AuIn [#62], +2.4% uniaxial strain along [100]
functional: r2SCAN+SOC
remark: doubtful
energy relative to the unstrained cell: 1.988 meV/atom

Hf$_{3}$B$_{2}$N [#164], -1.2% uniaxial strain along [0001]
functional: PET-OMat-S (machine-learned potential)
energy relative to the unstrained cell: 1.318 meV/atom
uniaxial stress, positive in tension: -2.682 GPa

HgPb3Se2Te2 [Cmmm], +2.4% biaxial strain in the (010) plane
functional: PBEsol
remark: doubtful
energy relative to the unstrained cell: 13.00 meV/atom

Hf$_{2}$Ge [#140], +1.6% biaxial strain in the (110) plane
functional: r2SCAN+SOC
energy relative to the unstrained cell: 8.536 meV/atom
mean in-plane stress, positive in tension: 4.338 GPa